[WC] AgRu (P4/mmm): computed band gap = 0.00 eV
[HSE06] TiNb3W3Al (R3), uniaxially strained by +1.5% along [11-20]: computed band gap = 0.00 eV
[PBEsol+SOC] HfPd4Al3 (R-3m): computed band gap = 0.00 eV
[PBEsol] PdPt3In4 (Im-3m), uniaxially strained by +1.5% along [110]: computed band gap = 0.00 eV
[LDA] CSi4 (I41/amd): computed band gap = 0.00 eV [experimental value: Si0.8C0.2 (alloy, amorphous): band gap = 2.0 eV (film, plasma-deposited from SiH4 and C2H4)]
[LC-ωPBE] BaCdSn2O6 (R32): computed band gap = 7.96 eV
[HSE06] TlSe-type In0.5Ga0.5Se (I4/mcm), uniaxially strained by +2.4% along [110]: computed band gap = 0.30 eV
[HSE06+D3(BJ)] TiSnSSe3 (Cm): computed band gap = 0.00 eV
[vdW-DF] TiSnS2Se2 (C2/m), +0.8% biaxial strain in the (100) plane: computed band gap = 0.00 eV
[LAK] CaCuO2 (P4/mmm), [001], [100] shear strain component = +5.4%: computed band gap = 0.00 eV [experimental value: unstrained CaCuO2 (P4/mmm): band gap = 1.5 eV]
[PBEsol+DMFT] Ta2Cr2AlC3 (P63/mmc), +0.5% biaxial strain in the (0001) plane: computed band gap = 0.00 eV
[HSE06] TiMo2Cu (P4mm): computed band gap = 0.00 eV
[HSE06+D3(BJ)] C4Cl4S3 (P-1): computed band gap = 3.04 eV
[TM] PtCoGa (C2/m): computed band gap = 0.00 eV
[HSE06] H6VO3F3 (R3m), under 3 GPa (remark: doubtful): computed band gap = 3.46 eV
[B3LYP] Ag2ZnSiSSe3 (Cm), -2.4% equibiaxial strain in (001): computed band gap = 2.31 eV
[GW (G₀W₀@r²SCAN)] ordered GaSe0.25S0.75 (C2/m), 50% unlike-species pairs, C2/m ordering: computed band gap = 2.65 eV
[HSE06] Ti2AlC MAX phase (P63/mmc), +4.5% biaxial strain in the (10-10) plane, other dimensions held: computed band gap = 0.00 eV [experimental value: unstrained Ti2AlC (MAX phase, P63/mmc): band gap = 0 eV (a metal, no gap)]
[HSE06] CdTe (P42/mnm): computed band gap = 1.73 eV [experimental value: CdTe (phase not stated): band gap = 1.44 eV (298 K, one of two polymorphs)]
[r²SCAN+SOC] Ni2GeS4 (Fd-3m): computed band gap = 0.00 eV
[r2SCAN] marcasite FeS2 (Pnnm): computed band gap = 1.30 eV
[LDA (VWN)] TaMo2B2 (P4/mbm), +2.4% biaxial strain in the (001) plane: computed band gap = 0.00 eV
[mBEEF] Ni3AgCu4 (P2/m): computed band gap = 0.00 eV
[PBEsol] Ni2C (P4_2/mnm), in the Ni2N lattice: computed band gap = 0.00 eV
[r²SCAN+D3(BJ)] ordered Hf0.5Ti0.5S0.5Se1.5 (Pm), [010], [100] shear strain component = +1.5% (remark: doubtful: the gap is so narrow that the bands may be crossed or inverted): computed band gap = 0.10 eV
[vdW-DF-cx] HfNiSi3 (P2/m), +1.6% biaxial strain in the (100) plane, other dimensions held: computed band gap = 0.00 eV
[PBEsol] Y3Fe2Au (P4/mmm): computed band gap = 0.00 eV
[HSE06] ordered Ba0.5Sr0.5Bi2O6 (C2/m), -0.8% equibiaxial strain in (001): computed band gap = 2.71 eV
[HSE06] AgCuAlInTe4 (I-4): computed band gap = 1.02 eV
[PBEsol+SOC] CaCrRh2 (P4/mmm): computed band gap = 0.00 eV
[r²SCAN+rVV10] C8H20AuF6N4P (C2/m), under 2 GPa: computed band gap = 3.66 eV
[PBEsol] PtRh5Al6 (Cmmm): computed band gap = 0.00 eV